compound, symmetry, functional, birefringence, refractive index, experimental value
Ho3GaO6, Cmc21, "r²SCANh, of the electrons alone, at long wavelengths", 0.038, 1.929, -
Ba2GeAs2, P21/c, "r²SCAN, of the electrons alone, at long wavelengths", 0.280, 3.160, -
SmB3O6, C2/c, "HSE06, of the electrons alone, at long wavelengths", 0.084, 1.741, -
thortveitite (Sc2Si2O7), C2/m, "PBE0, of the electrons alone, at long wavelengths", 0.062, 1.772, "refractive index 1.754 (at 589 nm, least principal value)"
Ca2ZrTiSi2O10, P-1, "PBE0, of the electrons alone, at long wavelengths", 0.127, 1.867, -
CdGaSbTe, R3m, "HSE06, of the electrons alone, at long wavelengths", 0.176, 3.326, -
Bi2FeGaO6, P1, "HSE06, on the structure from r²SCAN+U, of the electrons alone, at long wavelengths", 0.160, 2.267, -
KAgNb4P2S20, P1, "HSEsol, of the electrons alone, at long wavelengths", 0.528, 2.276, -
Cd2Zn2TeSe3, C2, "r²SCANh, of the electrons alone, at long wavelengths", 0.024, 2.538, -
γ-Fe2SiO4, -, "HSE06, on the structure from r²SCAN+U, of the electrons alone, at long wavelengths", 0.005, 1.957, "Fe2SiO4 (fayalite, Pnma): size of the birefringence 0.05 (at 589 nm, gamma minus alpha), refractive index 1.86 (at 589 nm, single listed value)"
Ba3Lu4O9, R3, "r²SCAN, of the electrons alone, at long wavelengths", 0.035, 2.007, -
CsAuF4, Immm, "PBE0, of the electrons alone, at long wavelengths", 0.149, 1.510, -
Ca3(BO3)2, R-3c, "r²SCANh, of the electrons alone, at long wavelengths", 0.106, 1.709, -
Sr3Zr2O7, I4/mmm, "r²SCANh, of the electrons alone, at long wavelengths", 0.014, 1.952, -
MgGa2O4, P21/c, "r²SCANh, of the electrons alone, at long wavelengths", 0.046, 1.764, "MgGa2O4 (spinel, Fd-3m): refractive index 1.88 (single crystal, at 600 nm, ellipsometry)"
LaYO2(O2), P21/m, "r²SCAN0, of the electrons alone, at long wavelengths", 0.053, 1.764, -